Simulation summary

* Ge, vanadium interstitial, at the measured lattice, charge +1, spin 2, about Td symmetry: PBEsol on HSE06 geometries (remark: not a gapped ground state in this method) net spin on all the Ge atoms 1.56 electrons, net spin on all the V atoms 2.44 electrons